formula	space group	method	remark	formation energy [eV per atom]
HgZn2S2Te	P3m1	r2SCAN meta-GGA	doubtful: it includes the strain energy of another functional's geometry	-0.55
ordered Nb0.75Ta0.25N	P-6m2	DFT (PBE)	doubtful: it includes the strain energy of another functional's geometry	-1.30
half-Heusler TiNiGe	F-43m	DFT-LDA	-	-0.78
Hf3MoN4	P-6m2	PBE+SOC	doubtful: it includes the strain energy of another functional's geometry	-1.25
MoCo2Ag	P4/mmm	MACE-MPA-0 (machine-learned potential)	-	0.46
CaTl3	Pm-3m	PET-OMAD-S (machine-learned potential)	-	-0.29
Tl2CdCl4	I4/mmm	vdW-DF2	-	-1.36
TaVMoC2	R3m	r2SCAN meta-GGA	-	-0.47